DFT results

- WReSe₃S, two-dimensional crystal: optB88-vdW (remark: doubtful) E_vac − EF 4.21 eV
- CaZr5N6 (space group C2/m), (010) surface, 9.7 Å film: DFT-r2SCAN E_vac − EF 2.65 eV
- tetragonal TiCoAgAl (space group #99), (110) surface plane, thickness t = 16.1 Å: DFT-r2SCAN E_vac − EF 4.21 eV
- rhombohedral Mg₄PdZn₂ (space group #166), (0001) surface plane, thickness t = 7.2 Å: HISS (remark: doubtful) E_vac − EF 3.46 eV